Computed values

formula	space group	case	functional	remark	relaxed ΔW<sub>sep</sub> per Li atom (bulk-to-surface E<sub>seg</sub>, negative if embrittling) [eV]	relative change in relaxed W<sub>sep</sub> vs. the pure crystal [%]
cubic Ir	Fm-3m, No. 225	brittle cleavage along a (111) sheet of Li solutes occupying Ir lattice sites, Li coverage 3.91 atoms nm⁻² or 1 per 4 primitive 1×1 cells, no net cell charge, cleavage through a 2.22 Å interlayer gap	PBEsol on rescaled r²SCAN geometries	the same calculation in r2SCAN missed its lab check	-0.07	-0.9